Simulation summary

HSE06 gives a (10-12) slab of YAl3Cl12 [P3112] (outermost layer Cl, subsurface 2 Cl, from the bulk band edges) an electron affinity of 3.47 eV.

HSE06 gives a (001) slab of calcium titanium oxide (CaTiO3) [Cmcm] (outermost layer Ca2O2, subsurface O, from the bulk band edges) an electron affinity of 1.26 eV.

HSE06 gives a (001) slab of LiSr2NH2 [Pnma] (outermost layer H (out of LiH), subsurface Li (out of LiH) and Sr, from the bulk band edges) an electron affinity of 2.11 eV.

HSE06 predicts that the (101) surface of AgFeS2 [I-42d] (ending in half a plane of S over Fe, from the bulk band edges) has an electron affinity of 4.94 eV.

HSE06 predicts that a (20-1) slab of Sr9Cu2Zn4O14 [C2/m] (outermost layer O, subsurface O and Sr, from the bulk band edges) has an electron affinity of 1.97 eV.

HSE06 gives a (10-11) slab of hexagonal FeInO3 (outermost layer a half-occupied layer of In, subsurface 2 O, from the bulk band edges) an electron affinity of 3.04 eV.

HSE06 gives a (221) slab of CuBSeS [Cc] (outermost layer Se, subsurface CuB2SeS, from the bulk band edges) an electron affinity of 3.31 eV.

HSE06 predicts that the (001) surface of CaAl2O4 [P21/c] (ending in 2 O over O, from the bulk band edges) has an electron affinity of 2.15 eV.

r²SCAN gives a (100) slab of beta-tin(II) tetraborate (outermost layer SnO, subsurface B, from the bulk band edges) an electron affinity of 1.19 eV.

HSE06 gives a (101) slab of MgZnSn2As4 [I-4] (outermost layer a half-occupied layer of As, subsurface Zn, As and Sn, from the bulk band edges) an electron affinity of 4.04 eV.

HSE06 predicts that a (001) slab of HoBi2O4Br [P4/mmm] (outermost layer a half-occupied layer of Br, subsurface Bi, from the bulk band edges) (remark: 4f levels left out) has an electron affinity of 5.05 eV.

HSE06 gives the (130) surface of Sn5TeSe4 [I4] (ending in Sn5TeSe4 over Sn5TeSe4, from the bulk band edges) an electron affinity of 3.65 eV.

r²SCAN predicts that a (001) slab of Mg2B24C [P-4n2] (outermost layer Mg, subsurface 2 B, from the bulk band edges) has an electron affinity of 2.58 eV.

HSE06 gives a (100) slab of K2SnCl4·H2O [Pnma] (outermost layer 2 Cl, subsurface H, Sn, HO and 2 K, from the bulk band edges) an electron affinity of 1.96 eV.

HSE06 gives the (001) surface of Y3In5S12 [P21/m] (ending in S over InS, from the bulk band edges) an electron affinity of 4.64 eV.

r²SCAN gives a (100) slab of perovskite yttrium orthoscandate (outermost layer 2 O, subsurface YO, from the bulk band edges) an electron affinity of 1.34 eV.

r2SCAN+rVV10 gives a (100) slab of arsenic dioxide (AsO2) [Pnma] (outermost layer O (out of 3 O), subsurface As, 2 O (out of 3 O) and As, from the bulk band edges) an electron affinity of 4.91 eV.

HSE06 gives a (110) slab of Cs2Al2As2O7 [Imm2] (outermost layer a half-occupied layer of CsO2, subsurface As, from the bulk band edges) an electron affinity of 1.66 eV.

r²SCAN predicts that a (110) slab of Ruddlesden-Popper distrontium stannate [I4/mmm] (outermost layer a half-occupied layer of O, subsurface Sr2SnO2, from the bulk band edges) has an electron affinity of 2.64 eV.

HSE06 predicts that a (101) slab of strontium titanium oxide (SrTiO3) [Imma] (outermost layer O, subsurface Ti2O2, from the bulk band edges) has an electron affinity of 3.83 eV. Experimentally, SrTiO3 (Pm-3m) has an electron affinity of 3.9 eV.

r²SCAN gives a (401) slab of CuMg4O5 [C2/m] (outermost layer O, subsurface CuMg4O3, from the bulk band edges) an electron affinity of 3.31 eV.

HSE06 gives a (011) slab of Na2S2O6·2H2O [Pnma] (outermost layer O, subsurface O and Na, from the bulk band edges) an electron affinity of 1.03 eV.

r2SCAN+rVV10 predicts that a (001) slab of dipotassium hexachlororuthenate (K2RuCl6) [C2/m] (outermost layer KCl2, subsurface Cl, from the bulk band edges) has an electron affinity of 5.52 eV.

r²SCAN predicts that the (121) surface of YInO3 [Pnma] (ending in O over 2 O, from the bulk band edges) has an electron affinity of 3.34 eV.